Formula & Space group & System & Method & Volume [Å³ per atom] \\
\hline
Au$_{2}$Bi$_{2}$Ca$_{3}$ & No. 71 & - & DFT-r2SCAN & 28.6 \\
CaMg$_{31}$P$_{32}$Ru$_{32}$ & No. 8 & - & DFT-r2SCAN & 14.6 \\
Ni$_{15}$O$_{16}$ & No. 166 & - & DFT-r2SCAN & 9.2 \\
HfN$_{4}$Zr$_{2}$ & No. 62 & - & DFT-r2SCAN & 11.7 \\
N$_{5}$OTi$_{5}$Zr & No. 8 & non-spin-polarized & DFT-r2SCAN & 10.0 \\
Ge$_{4}$LaRh$_{6}$ & No. 187 & - & DFT-r2SCAN & 15.7 \\
GeLaSb & No. 63 & - & DFT-r2SCAN & 27.4 \\
Ag$_{5}$Al$_{5}$Ba$_{2}$ & No. 65 & - & DFT-r2SCAN & 21.7 \\